Calculated properties

According to DFT-r2SCAN, Ba₃BiTe₂O₉ in P3̄m1, #164 has a colour CIELAB (L*) of 46, a colour CIELAB (a*) of 0.00, a colour CIELAB (b*) of -9 and a colour CIELAB (C*) of 9. At the DFT-r2SCAN level, MoAl in P4/nmm, #129 shows a colour CIELAB (L*) of 75, a colour CIELAB (a*) of 0.00, a colour CIELAB (b*) of -7 and a colour CIELAB (C*) of 7. At the DFT-r2SCAN level, Ba₆Ag₅Ga in Immm, #71 shows a colour CIELAB (L*) of 66, a colour CIELAB (a*) of -2, a colour CIELAB (b*) of -16 and a colour CIELAB (C*) of 16. At the DFT-r2SCAN level, Mg₂RhZn₆ in P3̄m1, #164 shows a colour CIELAB (L*) of 85, a colour CIELAB (a*) of 4, a colour CIELAB (b*) of 1 and a colour CIELAB (C*) of 4. According to DFT-r2SCAN, HfTi2NbC4 in P2/m has a colour CIELAB (L*) of 72, a colour CIELAB (a*) of -2, a colour CIELAB (b*) of -1 and a colour CIELAB (C*) of 2. According to r2SCAN+rVV10, Ba₃Ag₂ in I4/mmm, #139 has a colour CIELAB (L*) of 65, a colour CIELAB (a*) of 12, a colour CIELAB (b*) of -14 and a colour CIELAB (C*) of 18. At the DFT-r2SCAN level, Y₂NiGa₈ in P4/mmm, #123 shows a colour CIELAB (L*) of 84, a colour CIELAB (a*) of -1, a colour CIELAB (b*) of -1 and a colour CIELAB (C*) of 1. According to DFT-r2SCAN, Sr₃In₉Ge₂ in Immm, #71 has a colour CIELAB (L*) of 83, a colour CIELAB (a*) of 1, a colour CIELAB (b*) of -3 and a colour CIELAB (C*) of 3. At the DFT-r2SCAN level, CaPt₂GaSn in P4/nmm, #129 shows a colour CIELAB (L*) of 82, a colour CIELAB (a*) of 2, a colour CIELAB (b*) of 13 and a colour CIELAB (C*) of 13. At the DFT-r2SCAN level, Sc2CrCo3 in P63/mmc shows a colour CIELAB (L*) of 81, a colour CIELAB (a*) of 0.00, a colour CIELAB (b*) of 3 and a colour CIELAB (C*) of 3. According to DFT-r2SCAN, Ir₂Si in Fm3̄m, #225 has a colour CIELAB (L*) of 87, a colour CIELAB (a*) of -8, a colour CIELAB (b*) of 26 and a colour CIELAB (C*) of 27. According to DFT-r2SCAN, Sc₄RhAgGa₂ in R3̄m, #166 has a colour CIELAB (L*) of 70, a colour CIELAB (a*) of -1, a colour CIELAB (b*) of 3 and a colour CIELAB (C*) of 3. At the DFT-r2SCAN level, Mo₂Fe₃B₂ in Cmmm, #65 shows a colour CIELAB (L*) of 79, a colour CIELAB (a*) of 0.00, a colour CIELAB (b*) of 2 and a colour CIELAB (C*) of 2. According to DFT-r2SCAN, NbRu₂Pt in P4/mmm, #123 has a colour CIELAB (L*) of 84, a colour CIELAB (a*) of -1, a colour CIELAB (b*) of -1 and a colour CIELAB (C*) of 2. At the DFT-r2SCAN level, Y₃Pd₂Ga₃Ge in P6̄2m, #189 shows a colour CIELAB (L*) of 81, a colour CIELAB (a*) of 1, a colour CIELAB (b*) of 9 and a colour CIELAB (C*) of 9. At the DFT-r2SCAN level, Mg₂Pd₆B in Fm3̄m, #225 shows a colour CIELAB (L*) of 83, a colour CIELAB (a*) of -2, a colour CIELAB (b*) of 2 and a colour CIELAB (C*) of 3. According to DFT-r2SCAN, SrPd₁₁Si in C2/m, #12 has a colour CIELAB (L*) of 81, a colour CIELAB (a*) of 1, a colour CIELAB (b*) of 3 and a colour CIELAB (C*) of 3. According to DFT-r2SCAN, ordered Ta₀.₈Nb₀.₂Ru in P4/mmm, #123 has a colour CIELAB (L*) of 77, a colour CIELAB (a*) of 0.00, a colour CIELAB (b*) of -3 and a colour CIELAB (C*) of 3. At the DFT-r2SCAN level, Tb₂Ni₂Sn in P4/mbm, #127 shows a colour CIELAB (L*) of 78, a colour CIELAB (a*) of 2, a colour CIELAB (b*) of 0.00 and a colour CIELAB (C*) of 2. According to DFT-r2SCAN, Sc₃MgC in P6₃/mmc, #194 has a colour CIELAB (L*) of 73, a colour CIELAB (a*) of 0.00, a colour CIELAB (b*) of 8 and a colour CIELAB (C*) of 8. According to DFT-r2SCAN, Ti₂Nb₂C₃ in C2/m, #12 has a colour CIELAB (L*) of 75, a colour CIELAB (a*) of 2, a colour CIELAB (b*) of 2 and a colour CIELAB (C*) of 3. At the DFT-r2SCAN level, Pt₆Cu₅In in P2/m, #10 shows a colour CIELAB (L*) of 80, a colour CIELAB (a*) of 3, a colour CIELAB (b*) of 1 and a colour CIELAB (C*) of 3. According to DFT-r2SCAN, Zr₆RhZn₅ in Immm, #71 has a colour CIELAB (L*) of 79, a colour CIELAB (a*) of -1, a colour CIELAB (b*) of 4 and a colour CIELAB (C*) of 4. According to DFT-r2SCAN, Mg₄Ag₂Al in R3̄m, #166 has a colour CIELAB (L*) of 91, a colour CIELAB (a*) of -1, a colour CIELAB (b*) of 1 and a colour CIELAB (C*) of 2.